DFT results

InGaZnO4 (space group P2/m), Zn-site Mg complexed with a vacancy on the Zn sublattice (MgZn–VZn), Ga and Zn ordered in rows, charge -2, atom: Ga with 5 O at 1.87 to 2.03 Å, 3.1 Å from the defect / r2SCAN ΔSCF (remark: such values missed their lab check, which had only other elements) / core-level Ga 2p binding-energy shift (relative to the perfect crystal) -0.94 eV / initial-state part of the Ga 2p shift (relative to the perfect crystal) -0.97 eV / final-state (screening) part of the Ga 2p shift (relative to the perfect crystal) 0.03 eV